We ran r²SCAN on an Al_La center in cubic La₂O₃ (24d Wyckoff site with 6 oxygen neighbors, average site–O distance 2.45 Å) and found that its distance from the Al atom to its nearest neighbour, O (charge -2) is 1.84 Å and its displacement of the Al atom from the lattice site (charge -2) is 1.33 Å.